crystal & space group & experiment & method & stiffness matrix element C33 [GPa] & stiffness matrix element C44 [GPa] & stiffness matrix element C66 [GPa] \\
\hline
rock-salt lead(II) telluride & Fm-3m, No. 225 & C44 13 GPa (302 K, ultrasonic pulse-echo) & GGA-PBEsol & 126 & 14.9 & 14.9 \\